DFT results

SnGeTe2 in Pmn21, -2.25% biaxial strain in the (010) plane by rVV10 => energy relative to the unstrained structure 7.797 meV/atom, average in-plane stress (σxx + σyy)/2 (tensile > 0) -1.740 GPa
TiTaW2Mo4 in R-3m, -1% biaxial strain in the (0001) plane by EAM (force field) => energy relative to the unstrained structure 4.385 meV/atom, average in-plane stress (σxx + σyy)/2 (tensile > 0) -4.319 GPa
AgCuIn₂Se₂S₂ in P4̄, No. 81, biaxially strained by -0.8% in the (100) plane by PBE => energy relative to the unstrained structure 0.621 meV/atom, average in-plane stress (σxx + σyy)/2 (tensile > 0) -0.421 GPa
PtNi₂Al₃ intermetallic in Fmm2, No. 42, under uniaxial strain of -1.2% in the [100] direction by CHGNet 0.3.0 (machine-learned potential) => energy relative to the unstrained structure 0.690 meV/atom, uniaxial stress (tension positive) -1.567 GPa
W₂S₃Se, 2D sheet, uniaxial ε = +0.5% along the shortest lattice translation by Stillinger-Weber (force field) => energy relative to the unstrained structure 0.259 meV/atom, σ2D (uniaxial, tensile positive) 0.588 N/m
CuPt-ordered InGaAs2 in R3m, +2.4% biaxial strain in the (0001) plane, other dimensions held by LDA => energy relative to the unstrained structure 13.14 meV/atom, average in-plane stress (σxx + σyy)/2 (tensile > 0) 3.319 GPa
Ga₃Al₃As₅Sb in P3m1, No. 156, biaxially strained by +3% in the (101̄0) plane by PBE => energy relative to the unstrained structure 16.16 meV/atom, average in-plane stress (σxx + σyy)/2 (tensile > 0) 3.408 GPa
corundum-type Ti2O3 in R-3c, +1.5% uniaxial strain along [0001] by MACE-MPA-0 (machine-learned potential) => energy relative to the unstrained structure 1.021 meV/atom, uniaxial stress (tension positive) 2.130 GPa
La₃YO₆ (lanthanum yttrium oxide) in Pm, No. 6, -1.5% biaxial strain in (001), no Poisson relaxation by BLYP => energy relative to the unstrained structure 5.129 meV/atom, average in-plane stress (σxx + σyy)/2 (tensile > 0) -3.419 GPa
Bi2Sb2Se3Te3 in Pm, +4.5% shear strain between [100] and [010] by PBE+D3(BJ) => energy relative to the unstrained structure 5.614 meV/atom, stress in shear 1.338 GPa
YInGa₂O₆ (yttrium indium gallium oxide) in Cm, No. 8, ε = +2.4% along [100], all other strain components zero by PET-OMAD-S (machine-learned potential) => energy relative to the unstrained structure 3.335 meV/atom, uniaxial stress (tension positive) 3.659 GPa
HgCd₇S₆Te₂ in P3m1, No. 156, biaxially strained by +1% in the (0001) plane by MACE-MPA-0+D3(BJ) (machine-learned potential) => energy relative to the unstrained structure 1.259 meV/atom, average in-plane stress (σxx + σyy)/2 (tensile > 0) 0.725 GPa
In3GaSe3S, sheet, -2.4% biaxial strain in its plane by MACE-MPA-0 (machine-learned potential) => energy relative to the unstrained structure 10.19 meV/atom, mean normal membrane stress (tension positive) -2.080 N/m
Ga₂AlN₂P in P3m1, No. 156, biaxially strained by +0.75% in the (0001) plane by PET-MAD-S 1.6 (machine-learned potential) => energy relative to the unstrained structure 1.273 meV/atom, average in-plane stress (σxx + σyy)/2 (tensile > 0) 1.931 GPa
In₂GaAl₅N₈ (indium gallium aluminum nitride) in P3m1, No. 156, biaxially strained by -0.8% in the (0001) plane by PET-MAD-S 1.6 (machine-learned potential) => energy relative to the unstrained structure 1.846 meV/atom, average in-plane stress (σxx + σyy)/2 (tensile > 0) -3.169 GPa
AlN (aluminum nitride), biaxially strained by +1.5% in the (0001) plane by r2SCAN+D3(BJ) => energy relative to the unstrained structure 6.831 meV/atom, average in-plane stress (σxx + σyy)/2 (tensile > 0) 6.936 GPa
TaMoSe₄ (tantalum molybdenum selenide), 2D sheet, in-plane uniaxial ε = -1.5%, ⊥ shortest lattice translation by PET-MAD-S 1.6 (machine-learned potential) => energy relative to the unstrained structure 1.939 meV/atom, σ2D (uniaxial, tensile positive) -1.225 N/m
brookite TiO₂ in Pbca, No. 61, shear strain of +1.8% between the [010] and [001] directions by r2SCAN => energy relative to the unstrained structure 1.064 meV/atom, stress in shear 1.797 GPa
GeSi₂O₆ in C2, No. 5, biaxially strained by +0.5% in the (100) plane by SevenNet-0+D3(BJ) (machine-learned potential) => energy relative to the unstrained structure 0.179 meV/atom, average in-plane stress (σxx + σyy)/2 (tensile > 0) 0.413 GPa
CdZn₅S₅Se in P3m1, No. 156, biaxially strained by -2% in the (112̄0) plane by Stillinger-Weber (force field) => energy relative to the unstrained structure 7.637 meV/atom, average in-plane stress (σxx + σyy)/2 (tensile > 0) -3.001 GPa
AlB₂N₂P in Cm, No. 8, biaxially strained by +1% in the (001) plane by r2SCAN+D3(BJ) => energy relative to the unstrained structure 1.465 meV/atom, average in-plane stress (σxx + σyy)/2 (tensile > 0) 2.189 GPa
SrPbTi₂O₆ (strontium lead titanium oxide) in I4mm, No. 107, under uniaxial strain of +1.5% in the [100] direction by PBE => energy relative to the unstrained structure 0.878 meV/atom, uniaxial stress (tension positive) 1.562 GPa
CdHgZnTe₃ (cadmium mercury zinc telluride) in P3m1, No. 156, under uniaxial strain of +1.6% in the [112̄0] direction by Stillinger-Weber (force field) => energy relative to the unstrained structure 1.377 meV/atom, uniaxial stress (tension positive) 0.861 GPa
scheelite ZrGeO₄, under uniaxial strain of +2.25% in the [001] direction by PBEsol => energy relative to the unstrained structure 3.735 meV/atom, uniaxial stress (tension positive) 5.323 GPa